DFT results

According to HSE06, C at the O position paired with Ta at the Hf position (C_O–Ta_Hf) in monoclinic HfO2 (charge 0, spin 1/2, on the O site with 4 Hf at a mean 2.20 Å, about C1 symmetry, nucleus: Ta with 6 O at 1.96 to 2.26 Å and 1 C at 2.03 Å, part of the defect, 2.03 Å from the atom with the most spin) (remark: transition-metal guests' couplings missed their lab check; this charge is never the stable one; the PAW potential made test molecules' isotropic parts too large; the isotropic part lacks core polarization; in a test radical the isotropic part was over 25% off the all-electron value) has an A_iso(¹⁸¹Ta) of -66.2 MHz.

At the DD-PBE0 on HSE06 geometries level, Ta on Al's site in alpha-Al2O3 (R-3c) (charge -1, spin 3/2, about C3 symmetry, nucleus: Ta with 6 O at 2.11 to 2.16 Å, part of the defect and with the most spin) (remark: transition-metal guests' couplings missed their lab check; much of the isotropic part may be the PAW potential's error; the PAW potential made test molecules' isotropic parts too large; the orbital term is left out, and may be large; the isotropic part lacks core polarization) shows an A_iso(¹⁸¹Ta) of -567 MHz.

At the PBEsol on HSE06 geometries level, Ga at the Sn position paired with Ta at the Sn position (Ga_Sn–Ta_Sn) in rutile SnO2 (charge +1, spin 1/2, about Cs symmetry, nucleus: Ta with 6 O at 1.90 to 2.06 Å, part of the defect, 4.83 Å from the atom with the most spin) (remark: transition-metal guests' couplings missed their lab check; the PAW potential made test molecules' isotropic parts too large; the isotropic part lacks core polarization) shows an A_iso(¹⁸¹Ta) of -1.91 MHz.